r2SCAN meta-GGA predicts that a N atom occupying an O lattice site (NO) in α-Al2O3 (defect charge of -1) has an average Bader charge of 2 Al atoms 1.8 Å from the defect center of 2.49 e, an average Bader charge of 2 Al atoms 1.9 Å from the defect center of 2.50 e, an average Bader charge of 2 O atoms 2.6 Å from the defect center of -1.68 e, an average Bader charge of 2 O atoms 2.7 Å from the defect center of -1.68 e, an average Bader charge of 4 O atoms 2.8 Å from the defect center of -1.68 e and an average Bader charge of 3 O atoms 2.9 Å from the defect center of -1.68 e.